{"formula": "low-density a-InGaZnO4 (ρ = 5.24 g/cm³)", "case": "Zn atom (bonded to 4 O; 3.09 Å from the defect) at an O vacancy holding one H (charge +1; as H on metal; the missing O was bonded to 2 Ga and 1 Zn; nearest metals Ga at 1.8 Å, Zn at 2.0 Å, Ga at 2.7 Å, Zn at 3.1 Å and Zn at 3.6 Å)", "xc": "LAK on r2SCAN geometries", "remark": "such values missed their lab check; a learned potential made the glass", "⁶⁷Zn quadrupole coupling constant (C_Q) [MHz]": 39.9}